First-principles data

Task: estimate the r2SCAN+rVV10 result for Ru3As4Te2 in P21/c.
Answer: theoretical density 8.47 g cm⁻³, energy above the convex hull of competing phases 6 meV atom⁻¹ and cohesive energy (E_coh) 4.62 eV per atom

Task: estimate the HSE06 result for rhombohedral Tl2PbTe2 in #166.
Answer: calculated smallest direct gap 0.66 eV

Task: estimate the r2SCAN+U result for hexagonal Na2MnScO3F in #186.
Answer: magnetic moment per atom 0.00 μB per atom

Q: What does r2SCAN+U give for rhombohedral Ac2CoScO6 in #148 (no spin)?
A: The formation energy from the elements is -3.24 eV per atom.

Task: estimate the PBE result for rhombohedral Pr2Co9B6 in #166.
Answer: rigidity modulus 98 GPa and Young's modulus of elasticity 251 GPa

Task: estimate the r2SCAN+rVV10 result for trigonal ArW2Te4 in #164.
Answer: mean atomic volume 27.4 Å³/atom

Q: What does r2SCAN give for monoclinic Ba2LaTaO6 in #12?
A: The rigidity modulus is 45 GPa and the Young's modulus of elasticity is 122 GPa.

Q: What does r2SCAN give for Li5Ni3O8 in P-1 (remark: the magnetic order is undecided)?
A: The magnetic moment per atom is 0.04 μB per atom.

Task: estimate the PBE result for BrCl3 in Immm (no spin).
Answer: calculated E_gap 1.88 eV

Task: estimate the r2SCAN+U result for monoclinic MnFeF6 in #15.
Answer: max. atomic moment 4.04 μB, saturation magnetisation μ_0M_s 0.00 T and ferromagnetic stabilization energy relative to the lowest competing magnetic order -46 meV per magnetic atom

Task: estimate the r2SCAN result for Li2FeVO4 in Pm.
Answer: magnetic moment per atom 0.00 μB per atom

Task: estimate the PBE result for Zr3V2Ir15 in P4/mmm.
Answer: mean atomic volume 15.1 Å³/atom